With optB88-vdW//rev-vdW-DF2, we obtain for atomic B adsorbed on Ru/Si-terminated CsCl-type RuSi(110) (remark: the same calculation in rev-vdW-DF2 missed its lab check) a formation energy with BH3(g) and H2(g) as reference states of -0.07 eV.

Calculations on Si(nPr)Cl3 adsorbed on bare Cu(111) (associative (non-dissociative) adsorption at 1.14 nm⁻²) with r2SCAN+rVV10 (remark: at best metastable, as a reacted form is lower in r2SCAN+rVV10) yield a shortest adsorbate–surface Cl–Cu distance of 2.91 Å and a largest change in Si-Cl bond length on adsorption of 0.017 Å.